Calculated properties

Task: estimate the PBEsol, at the excited state's structure result for CaBe2(PO4)2 [P21/c].
Answer: E_CBM − E(Ce³⁺ 5d) 2.03 eV